Task: estimate the ωB97M-V//ωB97X-D3(BJ) result for the ion-pair process e⁻ + Fe(CO)4(N2) → [Fe(CO)3(N2)]⁻ + [CO]⁺ + e⁻ (gas phase) (remark: not checked against measurements; the double hybrid and the other functionals disagree).
Answer: thermochemical threshold at 0 K 13.79 eV